Computed values

ωB97X predicts that a substitutional manganese impurity at the aluminum site (next to 1 C and 3 N) in rhombohedral Al$_{6}$C$_{3}$N$_{2}$ (R$\bar{3}$m) (1 in 24) has a calculated width of the largest electronic gap close to E$_{F}$ of 0.897 eV, a calculated occupied-unoccupied gap of 0.000 eV, a total magnetic moment per cell of 4 μB and a maximum local spin moment of 4.185 μB.
SCAN+rVV10 gives rhombohedral Sc$_{4}$In$_{3}$AlN$_{8}$ (R3m) a calculated width of the largest electronic gap close to E$_{F}$ of 1.438 eV and a calculated occupied-unoccupied gap of 1.438 eV.
DSH gives monoclinic CuAsO$_{4}$ (C2/c) a calculated width of the largest electronic gap close to E$_{F}$ of 4.455 eV and a calculated occupied-unoccupied gap of 4.455 eV.
r2SCAN predicts that the (100) surface of CeCuOTe (P4/nmm) (6.0 Å film) has a magnetic moment per atom of 0.25 μB/atom.
TM predicts that a substitutional germanium impurity at the aluminum site in ReO3-type AlF$_{3}$ (1 in 16) (remark: doubtful: it includes the strain energy of another functional's geometry) has a substitutional energy of 7.37 eV.
r2SCAN+SOC gives a neutral C vacancy (site 7 of 7) in Hf3TaNb3C7 (Cm) (42-atom cell) an average DOS within approximately ±0.4 eV of the Fermi level of 0.254 states/eV per atom.
PBEsol gives monoclinic Cs$_{8}$SeCl$_{5}$Br$_{2}$ (P2/m) (far pair) a total magnetic moment per cell of 2 μB, a maximum local spin moment of 0.843 μB and an energy of the pair relative to the two isolated defects of 0.003 eV.
HSE06 predicts that the (10-10) surface of Hf3Rh2NiGa3 (P-62m) (6.1 Å film) (remark: doubtful: it includes the strain energy of another functional's geometry) has a surface formation energy of 2.26 J/m².